Simulation summary

Task: estimate the r²SCAN+rVV10 result for In2S2Se2Zn [P1] (at a temperature of 600 K).
Answer: a-axis lattice thermal conductivity of a single 100 nm grain 1.6 W/(m K), lattice contribution to the thermal conductivity along b within one grain of size 100 nm 1.8 W/(m K) and phonon thermal conductivity in the c direction inside one 100 nm grain 2.0 W/(m K)

Q: What does r²SCAN+U give for Ba2Fe2O13Ti4 [C2/m] (at a temperature of 600 K)?
A: The a-axis lattice thermal conductivity of a single 100 nm grain is 1.6 W/(m K), the lattice contribution to the thermal conductivity along b within one grain of size 100 nm is 2.7 W/(m K) and the phonon thermal conductivity in the c direction inside one 100 nm grain is 2.0 W/(m K).

Q: What does r²SCAN give for F6PtRh [P-1] (at a temperature of 300 K)?
A: The a-axis lattice thermal conductivity of a single 100 nm grain is 8.3 W/(m K), the lattice contribution to the thermal conductivity along b within one grain of size 100 nm is 6.7 W/(m K) and the phonon thermal conductivity in the c direction inside one 100 nm grain is 10 W/(m K).

Task: estimate the r²SCAN+rVV10 result for BaGaSb [P3m1] (at a temperature of 600 K).
Answer: a-axis lattice thermal conductivity of a single 100 nm grain 2.6 W/(m K), lattice contribution to the thermal conductivity along b within one grain of size 100 nm 2.6 W/(m K) and phonon thermal conductivity in the c direction inside one 100 nm grain 2.1 W/(m K)

Q: What does r²SCAN give for Al2O6Te [P42/mnm] (at a temperature of 300 K)?
A: The a-axis lattice thermal conductivity of a single 100 nm grain is 16 W/(m K), the lattice contribution to the thermal conductivity along b within one grain of size 100 nm is 16 W/(m K) and the phonon thermal conductivity in the c direction inside one 100 nm grain is 17 W/(m K).

Q: What does r²SCAN+rVV10 give for Nd2Te3 [Pnma] (at a temperature of 300 K)?
A: The a-axis lattice thermal conductivity of a single 100 nm grain is 1.4 W/(m K), the lattice contribution to the thermal conductivity along b within one grain of size 100 nm is 2.0 W/(m K) and the phonon thermal conductivity in the c direction inside one 100 nm grain is 1.1 W/(m K).

Q: What does r²SCAN give for orthorhombic BaNb2O6 [C2221] (at a temperature of 300 K)?
A: The a-axis lattice thermal conductivity of a single 100 nm grain is 2.0 W/(m K), the lattice contribution to the thermal conductivity along b within one grain of size 100 nm is 1.6 W/(m K) and the phonon thermal conductivity in the c direction inside one 100 nm grain is 1.5 W/(m K).

Task: estimate the r²SCAN+U result for AuCoO2 [P63/mmc] (at a temperature of 600 K).
Answer: a-axis lattice thermal conductivity of a single 100 nm grain 27 W/(m K), lattice contribution to the thermal conductivity along b within one grain of size 100 nm 27 W/(m K) and phonon thermal conductivity in the c direction inside one 100 nm grain 9.3 W/(m K)

Task: estimate the r²SCAN result for Zn3BeSe4 [I-42m] (at 300 K).
Answer: a-axis lattice thermal conductivity of a single 100 nm grain 6.6 W/(m K), lattice contribution to the thermal conductivity along b within one grain of size 100 nm 6.6 W/(m K) and phonon thermal conductivity in the c direction inside one 100 nm grain 5.7 W/(m K)

Q: What does r²SCAN give for HgMg2S3 [Fdd2] (at a temperature of 300 K)?
A: The a-axis lattice thermal conductivity of a single 100 nm grain is 1.4 W/(m K), the lattice contribution to the thermal conductivity along b within one grain of size 100 nm is 1.0 W/(m K) and the phonon thermal conductivity in the c direction inside one 100 nm grain is 1.3 W/(m K).

Task: estimate the r²SCAN result for K4Na2O6Te [P21/c] (at a temperature of 300 K).
Answer: a-axis lattice thermal conductivity of a single 100 nm grain 1.2 W/(m K), lattice contribution to the thermal conductivity along b within one grain of size 100 nm 1.3 W/(m K) and phonon thermal conductivity in the c direction inside one 100 nm grain 1.4 W/(m K)

Task: estimate the r²SCAN result for InIrSe3 [C2/m] (at a temperature of 300 K).
Answer: a-axis lattice thermal conductivity of a single 100 nm grain 4.8 W/(m K), lattice contribution to the thermal conductivity along b within one grain of size 100 nm 4.2 W/(m K) and phonon thermal conductivity in the c direction inside one 100 nm grain 2.2 W/(m K)

Task: estimate the r²SCAN+rVV10 result for Se2Sr [I4/mcm] (at a temperature of 600 K).
Answer: a-axis lattice thermal conductivity of a single 100 nm grain 1.5 W/(m K), lattice contribution to the thermal conductivity along b within one grain of size 100 nm 1.5 W/(m K) and phonon thermal conductivity in the c direction inside one 100 nm grain 1.2 W/(m K)

Task: estimate the r²SCAN+rVV10 result for ordered Sn0.5Ge0.5Se [Pmc21] (at a temperature of 600 K).
Answer: a-axis lattice thermal conductivity of a single 100 nm grain 1.4 W/(m K), lattice contribution to the thermal conductivity along b within one grain of size 100 nm 0.64 W/(m K) and phonon thermal conductivity in the c direction inside one 100 nm grain 0.44 W/(m K)

Task: estimate the r²SCAN result for As2O7Ti [P21/c] (at a temperature of 300 K).
Answer: a-axis lattice thermal conductivity of a single 100 nm grain 2.8 W/(m K), lattice contribution to the thermal conductivity along b within one grain of size 100 nm 1.9 W/(m K) and phonon thermal conductivity in the c direction inside one 100 nm grain 2.1 W/(m K)

Task: estimate the r²SCAN+rVV10 result for Ba6S3Se2Te [C2/m] (at a temperature of 600 K).
Answer: a-axis lattice thermal conductivity of a single 100 nm grain 1.2 W/(m K), lattice contribution to the thermal conductivity along b within one grain of size 100 nm 1.3 W/(m K) and phonon thermal conductivity in the c direction inside one 100 nm grain 1.3 W/(m K)

Task: estimate the r²SCAN+U+rVV10 result for MnMo2O8 [P-1] (at a temperature of 300 K).
Answer: a-axis lattice thermal conductivity of a single 100 nm grain 5.6 W/(m K), lattice contribution to the thermal conductivity along b within one grain of size 100 nm 9.2 W/(m K) and phonon thermal conductivity in the c direction inside one 100 nm grain 2.9 W/(m K)

Q: What does r²SCAN give for PbSb2O6-type CaSb2O6 [P-31m] (at 300 K)?
A: The a-axis lattice thermal conductivity of a single 100 nm grain is 10 W/(m K), the lattice contribution to the thermal conductivity along b within one grain of size 100 nm is 10 W/(m K) and the phonon thermal conductivity in the c direction inside one 100 nm grain is 3.8 W/(m K).

Q: What does r²SCAN give for CaO6TeTi [P-31c] (at a temperature of 600 K)?
A: The a-axis lattice thermal conductivity of a single 100 nm grain is 3.5 W/(m K), the lattice contribution to the thermal conductivity along b within one grain of size 100 nm is 3.5 W/(m K) and the phonon thermal conductivity in the c direction inside one 100 nm grain is 1.8 W/(m K).

Q: What does r²SCAN+rVV10 give for Cu2MgSiTe3S [Cm] (at 600 K)?
A: The a-axis lattice thermal conductivity of a single 100 nm grain is 1.6 W/(m K), the lattice contribution to the thermal conductivity along b within one grain of size 100 nm is 1.3 W/(m K) and the phonon thermal conductivity in the c direction inside one 100 nm grain is 1.3 W/(m K).

Q: What does r²SCAN+rVV10 give for ordered Ba0.2Ca0.8Se [C2/m] (at a temperature of 600 K)?
A: The a-axis lattice thermal conductivity of a single 100 nm grain is 1.6 W/(m K), the lattice contribution to the thermal conductivity along b within one grain of size 100 nm is 2.0 W/(m K) and the phonon thermal conductivity in the c direction inside one 100 nm grain is 1.5 W/(m K).

Q: What does r²SCAN give for AgCu2SbSe4 [I-42m] (at 300 K)?
A: The a-axis lattice thermal conductivity of a single 100 nm grain is 0.95 W/(m K), the lattice contribution to the thermal conductivity along b within one grain of size 100 nm is 0.95 W/(m K) and the phonon thermal conductivity in the c direction inside one 100 nm grain is 0.66 W/(m K).

Q: What does r²SCAN+rVV10 give for CrMo2S2Se4 [Pc] (at a temperature of 300 K) (remark: metallic, and in good metals electrons carry most of the heat; the lattice part leaves out scattering by electrons, so may be too high)?
A: The a-axis lattice thermal conductivity of a single 100 nm grain is 0.56 W/(m K), the lattice contribution to the thermal conductivity along b within one grain of size 100 nm is 21 W/(m K) and the phonon thermal conductivity in the c direction inside one 100 nm grain is 21 W/(m K).

Q: What does r²SCAN+U give for F6LiMnV [P42nm] (at a temperature of 300 K)?
A: The a-axis lattice thermal conductivity of a single 100 nm grain is 2.2 W/(m K), the lattice contribution to the thermal conductivity along b within one grain of size 100 nm is 2.2 W/(m K) and the phonon thermal conductivity in the c direction inside one 100 nm grain is 2.0 W/(m K).